Calculated properties

## non-crystalline Ga-Zn oxide of metal composition Ga:Zn = 1:5, Zn atom (bonded to 4 O; to 5 O without the defect; 3.95 Å from the defect) at an O vacancy holding two H (charge +2; as one H on metal and a hydroxyl; the missing O was bonded to 2 Ga and 1 Zn; nearest metals Ga at 1.7 Å, Zn at 2.0 Å, Ga at 2.9 Å, Zn at 3.0 Å and Ga at 3.3 Å)
LAK on r2SCAN geometries results
remark: such values missed their lab check; a learned potential made the glass
⁶⁷Zn NMR quadrupolar coupling parameter C_Q: -23.6 MHz

## non-crystalline Ga-Zn oxide of metal composition Ga:Zn = 1:2, Zn atom (bonded to 4 O at 1.91 to 2.07 Å), defect-free quenched configuration #3
LAK on r2SCAN geometries results
remark: such values missed their lab check; a learned potential made the glass; the sign means little, as η is near 1
⁶⁷Zn NMR quadrupolar coupling parameter C_Q: 24.5 MHz